First-principles data

## M'-yttrium orthotantalate [#13], (0 1 0)-oriented surface, slab thickness = 5.5 Å
DFT (PBE) results
ionization potential: 7.64 eV

## CsCl-type rubidium bromide, (1 1 0)-oriented surface, slab thickness = 17.3 Å
PBE+D3 results
electron affinity: 1.51 eV

## Li3Ag [P63/mmc], Cu substituting for Li, 1 in 18
optB88-vdW results
remark: doubtful: it includes the strain energy of another functional's geometry
substitution energy: 0.18 eV

## Ga8As7S [#115], long dopant–dopant distance
GFN1-xTB (tight binding) results
interaction energy of the pair (negative for attraction): -0.070 eV

## copper disulphide (CuS2) [#205], (0 0 1)-oriented surface, slab thickness = 11.4 Å
r2SCAN meta-GGA results
surface energy: 0.30 J/m²

## elpasolite (dipotassium sodium aluminum hexafluoride), neutral Al vacancy, relative to the pure elements, supercell of 40 atoms
r2SCAN meta-GGA results
defect formation energy: 17.91 eV

## Y2TaNbO8 [#3], N on the O site (site 3 of 4), 6.25% N substitution
r2SCAN meta-GGA results
remark: doubtful
largest spin moment on one atom: 0.532 μB

## SnPb2GeSe4 [#123]
optB88-vdW results
remark: doubtful: the cell and its end members may not have kept one structure
energy of mixing from SnPb3Se4 and SnGe3Se4 in the Pm-3m structure: 27.37 meV/atom

## Ta2VC3 [#164], neutral C vacancy (next to 3 Ta and 3 V), relative to the pure elements, supercell of 24 atoms
DFT (PBE) results
defect formation energy: 0.07 eV

## Mg2ZnCd3O6 [#8]
SevenNet-l3i5 (machine-learned potential) results
bulk modulus: 106 GPa

## CoRuCu2Al8 [#139]
MACE-MPA-0 (machine-learned potential) results
volume: 16.1 Å³ per atom

## ScIn2GaN4 [#156], neutral H in an interstitial position, relative to the pure elements, supercell of 32 atoms
DFT (PBEsol) results
defect formation energy: 1.13 eV